Simulation summary

| Compound | System | Method | Remark | Result |
|---|---|---|---|---|
| RhO–acac bond cleavage in RhO(acac)*, leaving RhO* and acac*, on Rh(100) | acac: acetylacetonate | r²SCAN+rVV10//rev-vdW-DF2 | the same calculation in rev-vdW-DF2 missed its lab check | ETS − EIS, with the adsorbed reactant as initial state 0.69 eV |
| dissociation of adsorbed HCOOH into adsorbed COOH and H on Ir(111) at an EtCp precoverage of 1.2 nm⁻² | slab cell with a surface area of 1.61 nm² | rev-vdW-DF2 | this method missed its lab check on clean surfaces' barriers | ETS − EIS, with the adsorbed reactant as initial state 0.58 eV; transition-state energy relative to the separately adsorbed products 1.31 eV |
| reaction Ru(EtCp)(dmpd)* → Ru(dmpd)* + (EtCp)* on Ru(10-15) precovered with 1.2 (EtCp) per nm² | 1.69 nm² cell, dmpd: 2,4-dimethylpentadienyl | optB88-vdW//rev-vdW-DF2 | the same calculation in rev-vdW-DF2 missed its lab check on clean surfaces' barriers; the barrier may be far too high, as the path may not begin at the reactant's lowest pose; the saddle is mainly another motion than the bond's breaking | ETS − EIS, with the adsorbed reactant as initial state 1.27 eV; transition-state energy relative to the gas-phase reactant -2.60 eV |